Calculated properties

With r²SCAN, we obtain for ScPd6Au2 (P42/mnm) a permittivity at 633 nm (ε1) of -2.5 and a permittivity at 633 nm (ε2) of 20. With r²SCAN, we obtain for NbTiCAs (P-6m2) a permittivity at 633 nm (ε1) of 1.4 and a permittivity at 633 nm (ε2) of 22. With r²SCAN, we obtain for NiMnSc (Imma) a permittivity at 633 nm (ε1) of -4.8 and a permittivity at 633 nm (ε2) of 20. Calculations on RuMo₄Nb₅ (P4/mmm) with r²SCAN yield a permittivity at 633 nm (ε1) of -6.8 and a permittivity at 633 nm (ε2) of 27. Calculations on Al₁₆Pt₉La₂ (Immm) with r²SCAN yield a permittivity at 633 nm (ε1) of -0.86 and a permittivity at 633 nm (ε2) of 16. Calculations on La₄SiTeS₂ (P2/m) with r2SCAN+rVV10 yield a permittivity at 633 nm (ε1) of 2.4 and a permittivity at 633 nm (ε2) of 6.0. With r²SCAN, we obtain for AlNi₄Nb (C2/m) a permittivity at 633 nm (ε1) of 9.4 and a permittivity at 633 nm (ε2) of 18. Calculations on RhFe₄V (Cmmm) with r²SCAN yield a permittivity at 633 nm (ε1) of 6.7 and a permittivity at 633 nm (ε2) of 26. Calculations on Ga₃Ir₄TaY₂ (P-4m2) with r²SCAN yield a permittivity at 633 nm (ε1) of 4.2 and a permittivity at 633 nm (ε2) of 18. Calculations on Pt₃ThSi (I4mm) with r²SCAN yield a permittivity at 633 nm (ε1) of 1.3 and a permittivity at 633 nm (ε2) of 11. Calculations on NbZrGe (P4/nmm) with r²SCAN yield a permittivity at 633 nm (ε1) of 3.0 and a permittivity at 633 nm (ε2) of 19. With r²SCAN, we obtain for Cu₄YLa (Immm) a permittivity at 633 nm (ε1) of -13 and a permittivity at 633 nm (ε2) of 7.9. With r²SCAN, we obtain for ZnCu₁₁Y (C2/m) a permittivity at 633 nm (ε1) of -11 and a permittivity at 633 nm (ε2) of 11. With r2SCAN+rVV10, we obtain for CuIrSr₆ (C2/m) a permittivity at 633 nm (ε1) of -5.8 and a permittivity at 633 nm (ε2) of 9.0. With r²SCAN, we obtain for AuRh₂Ca₅ (I4/mcm) a permittivity at 633 nm (ε1) of -3.4 and a permittivity at 633 nm (ε2) of 15. Calculations on TaTiSc₂N₄ (P2/m) with r²SCAN yield a permittivity at 633 nm (ε1) of -8.5 and a permittivity at 633 nm (ε2) of 4.4. With r²SCAN, we obtain for Al₂AuPd₆ (C2/m) a permittivity at 633 nm (ε1) of -7.0 and a permittivity at 633 nm (ε2) of 19. Calculations on RhSr (P6₃/mmc) with r²SCAN yield a permittivity at 633 nm (ε1) of -2.8 and a permittivity at 633 nm (ε2) of 7.6. Calculations on Cu₉S₅ (R-3m) with r²SCAN yield a permittivity at 633 nm (ε1) of 11 and a permittivity at 633 nm (ε2) of 5.0. With r²SCAN, we obtain for HoPtSn (P-62m) a permittivity at 633 nm (ε1) of 3.0 and a permittivity at 633 nm (ε2) of 23. With r²SCAN, we obtain for SnCu₂Sc₂ (P4/mbm) a permittivity at 633 nm (ε1) of 4.3 and a permittivity at 633 nm (ε2) of 20. Calculations on SrNiPdGa (R3m) with r²SCAN yield a permittivity at 633 nm (ε1) of -5.3 and a permittivity at 633 nm (ε2) of 11. With r²SCAN, we obtain for SnTiSb (Fddd) a permittivity at 633 nm (ε1) of 6.5 and a permittivity at 633 nm (ε2) of 24. With r²SCAN, we obtain for Cu₂YSb₂ (Cmcm) a permittivity at 633 nm (ε1) of 5.4 and a permittivity at 633 nm (ε2) of 18.